DFT results

Formula, Symmetry, Case, Method, Remark, Result
reaction Ru(EtCp)(dmpd)* → Ru(EtCp)* + dmpd* on Ru(0001) precovered with 0.6 (EtCp) per nm², -, "1.59 nm² cell, dmpd: 2,4-dimethylpentadienyl", r2SCAN+rVV10//rev-vdW-DF2, "the same calculation in rev-vdW-DF2 missed its lab check on clean surfaces' barriers; only an estimate, as no saddle converged; the clean surface's value is doubtful", "energy of the transition state less that on the clean surface, both relative to the gas 0.35 eV"
the gas-phase reaction CuCl(CNMe) → CuCl + CNMe, -, CNMe: methyl isocyanide, a collision-limit estimate on CCSD(T)//PBE0-D3(BJ), not checked against measurements, log10 of an upper bound on the high-pressure rate constant in s⁻¹ (200 °C) -7.8; log10 of an upper bound on the high-pressure rate constant in s⁻¹ (300 °C) -3.4; log10 of an upper bound on the high-pressure rate constant in s⁻¹ (400 °C) -0.3
amorphous Al2O3, -, "reaction Al-O + HBr → Al-Br + H-O of one molecule with one Al-O bond, at one 1.72 Å bond picked for a low product, with the attacked Al bonded to 4 O, and the leaving O to 3 Al at angles of 127° and 148° to the bond", r2SCAN on r2SCAN+rVV10 geometries, the same calculation in r2SCAN+rVV10 missed its lab check on reaction energies; a learned potential made the glass; other bonds change too; the search is unsure in glasses with a metal; the molecule falls apart with no barrier; the attacked bond doesn't fully break, "reaction energy (from the free gas and the empty glass, negative if favourable) 0.12 eV"
H-covered Si(001)-2×1 with unrebonded SB steps, -, "reaction SiHCl3(g) + H* → SiHCl2* + HCl(g) (exchange with a surface group; the two bonds swap partners) at a surface Si atom at a step's edge, 4.73 nm² cell", transition-state theory on HSE06-D3(BJ)//r2SCAN+rVV10, not checked against measurements, "log10 of the rate constant of crossing the barrier in s⁻¹ (from the adsorbed state, 800 °C) 2.0; log10 of the rate constant of crossing the barrier in s⁻¹ (from the adsorbed state, 1000 °C) 3.6"
ZnInGaO4, "R3m, #160", "vanadium incorporated on the Zn sublattice, ordered model, charge +3, no free-carrier scattering, 1e20 defects/cm³", PBEsol (partly with r2SCAN force constants) + T-matrix and Boltzmann transport, "the same calculation in r2SCAN missed its lab check on dopants that give free carriers; the real, disordered material conducts heat much less well", mean phonon-defect scattering rate from the mass change alone (0.5 THz) 0.00027 ns⁻¹; mean phonon-defect scattering rate from the mass change alone (1 THz) 0.0046 ns⁻¹; mean phonon-defect scattering rate from the mass change alone (1.5 THz) 0.025 ns⁻¹; mean phonon-defect scattering rate from the mass change alone (2 THz) 0.11 ns⁻¹; mean phonon-defect scattering rate from the mass change alone (3 THz) 1.8 ns⁻¹; mean phonon-defect scattering rate from the mass change alone (4 THz) 5.4 ns⁻¹
CdTe, "F-43m, #216", "twin lamella with a thickness of 3d (d = interplanar spacing) on (111), both faces together", PBEsol on r2SCAN geometries, -, step in an electron's potential energy across the fault (going towards the cation face) 0.010 eV
diamond (C), -, "C–H defect pair (C_i–H_i), charge -1, Cs symmetry, atom: the defect's H, with 1 C as neighbours", r²SCAN, -, "single-atom (Einstein) wavenumber (stiffest axis, with all other atoms held) 3685 cm-1; single-atom (Einstein) wavenumber (middle axis, with all other atoms held) 1756 cm-1; single-atom (Einstein) wavenumber (softest axis, with all other atoms held) 1679 cm-1"
antipolar orthorhombic (Pbca) HfO2 with Ce on 6.25% of the cation sites, -, "clamped to the polar phase's (001) plane at 0% biaxial strain, in its own lowest orientation, one quasi-random Hf30Ce2O64 cell", HSE06 on r2SCAN+rVV10 geometries, not checked against measurements, energy relative to the polar Pca21 film -6.5 meV per formula unit
W(cyclo[CCHCHCHCHCH]) adsorbed on Si-terminated tetragonal WSi2(112), -, -, RPBE//rev-vdW-DF2, the same calculation in rev-vdW-DF2 missed its lab check, "formation energy (against W(s), CH4(g) and H2(g)) 6.97 eV"
"O-deficient site (V_O) with 2 H added, close to the a-HfO2/a-InGaZnO4 interface", -, 6.3 Å into the amorphous InGaZnO4 from interface 1, HSE, one site in one model; the passivant doesn't stay bonded at the defect, net spin moment (charge state +2) 0.00 μB
a-SiBCN containing 8 at.% H (Si28B24N54C8H10 cell), -, "reaction Si-N + H2O → Si-OH + H-N of one molecule with one Si-N bond, at one 1.74 Å bond picked as typical, with the attacked Si bonded to 4 N, and the leaving N to 1 B and 2 Si at angles of 116° and 121° to the bond", rev-vdW-DF2 on r2SCAN+rVV10 geometries, the same calculation in r2SCAN+rVV10 missed its lab check on reaction energies; the glass is a bond-switching model; other bonds change too; this glass's gap and easiest reactions may be those of defects; the attacked bond doesn't fully break, "reaction energy (from the free gas and the empty glass, negative if favourable) 0.67 eV"
pair of neutral Sc and Cu atoms in vacuum, -, "lowest electronic state found, relative to the separate atoms", scalar-relativistic ωB97M-V, not checked against measurements, interaction energy (1.8 Å apart) 1.461 eV; interaction energy (2 Å apart) -0.078 eV; interaction energy (2.2 Å apart) -0.879 eV
pair of neutral Mo and Ir atoms in vacuum, -, "lowest electronic state found, relative to the separate atoms", scalar-relativistic Hartree-Fock, "not checked against measurements; lacks spin-orbit coupling, which matters here", interaction energy (1.8 Å apart) 5.576 eV; interaction energy (2 Å apart) 2.956 eV
rock-salt YS, "Fm-3m, #225", -, LAK, not checked against measurements, product ρλ of resistivity and mean free path (constant mean free path) 9.99 ×10⁻¹⁶ Ω m²
"O-deficient site (V_O) with 2 F added, close to the a-Al2O3/a-InGaZn4O7 interface", -, 6.4 Å into the amorphous InGaZn4O7 from interface 1, r²SCAN, one site in one model; a lower structure may be missing; not checked against measurements, "passivation reaction energy (negative if exothermic) exchanging atoms with F2 molecules (Fermi level at mid-gap of amorphous InGaZn4O7) -6.79 eV; passivation reaction energy (negative if exothermic) from 2 HF, releasing H2 (Fermi level at mid-gap of amorphous InGaZn4O7) -1.15 eV"
F-43m GaAs host with zinc incorporated at 3.7% of the gallium lattice positions (8.1×10²⁰ cm⁻³), -, "periodic array of neutral dopants, at the undoped r2SCAN lattice, no spin-orbit coupling", r²SCAN, not checked against measurements, number of free holes per dopant 1
a free-standing (101) film of 5 cation layers cut from tetragonal (P42/nmc) Hf0.5Zr0.5O2, -, "indexed on a 3.6 × 3.6 × 5.2 Å cell, Hf and Zr in alternate planes, with 3 H2O taken up on each face per 45 Å² cell", LDA on r2SCAN+rVV10 geometries, not checked against measurements, energy of the crystal that it was cut from relative to the bulk monoclinic (P21/c) phase 84.7 meV per cation
Gd-substituted wurtzite Ga0.75Sc0.25N (12.5% cation-site substitution), -, "stress-free, one quasi-random Ga30Sc12Gd6N48 cell, single domain", r²SCAN, not checked against measurements, "piezoelectric constant e33 2.00 C/m²; piezoelectric constant e31 -0.58 C/m²; piezoelectric constant e15 -0.24 C/m²; piezoelectric constant e31,f of a clamped film -1.72 C/m²"
gaseous CoCp(C2H4)⁺, -, cation of: (cyclopentadienyl)(ethylene)cobalt, ωB97M-V//ωB97X-D3(BJ), -, ground-state spin multiplicity 4
amorphous Si3N4 with 4.3×10¹⁴ cm⁻² NH2 and 4.3×10¹⁴ cm⁻² NH, -, "benzaldehyde adsorbed, 1.16 nm² cell", ωB97M-V//r2SCAN+rVV10, not checked against measurements; one patch of a glass that a learned potential made; the slab has a lower form, molecular adsorption energy (negative if bound) -0.85 eV
pair of neutral Se and Kr atoms in vacuum, -, "lowest electronic state found, classical scattering by the repulsive part of the potential, by centre-of-mass energy", scalar-relativistic ωB97M-V, not checked against measurements, momentum-transfer cross section (at 100 eV) 4.55 Å²; momentum-transfer cross section (at 300 eV) 2.74 Å²; momentum-transfer cross section (at 1000 eV) 1.46 Å²; momentum-transfer cross section (at 3000 eV) 0.763 Å²
bare wurtzite ZnO(10-10), -, "reaction Zn* + TaF5(g) → [1 Ta in Zn's place, with 3 F adsorbed]* + ZnF2(g) at a top Zn atom (originally bonded to 3 O), 1.34 nm² cell", rev-vdW-DF2//r2SCAN+rVV10, not checked against measurements, reaction energy of the conversion -0.27 eV
the reaction 3 Mo(C6H6)2(g) + 1/3 Si3H8(g) → Mo3Si(s) + 6 C6H6(g) + 4/3 H2(g), -, -, rev-vdW-DF2, "this method missed its lab check, putting depositions too far uphill", electronic reaction energy -5.99 eV; reaction free energy with each gas at 1 bar (200 °C) -8.77 eV; reaction free energy with each gas at 1 bar (300 °C) -9.34 eV; reaction free energy with each gas at 1 bar (400 °C) -9.90 eV
Lu2MgGe2, P4/mbm, r2SCAN structure, PBEsol + Boltzmann transport with a constant mean free path, the same calculation in r2SCAN missed its lab check, apparent carrier density from the size of the mean Hall coefficient at 295 K 1.39 ×10²² cm⁻³; Hall mobility at 295 K per nm of mean free path 1.53 cm²/(V s)